Computed values

formula	system	functional	remark	ΔE_rxn per molecule (vs uncoated surface + gas, negative if favourable) [eV]	SAM formation energy per area vs the unfunctionalized surface and gas-phase precursor (favorable when negative) [eV/nm²]
bare Cu(100) substrate	ordered monolayer of the thiol C8H18S (R-SH → RS* + ½ H2, R = octyl), packing density 3.94 molecules/nm², 1 per supercell	rev-vdW-DF2	not checked against measurements; without the metal adatoms that real thiolates bind	-2.06	-8.1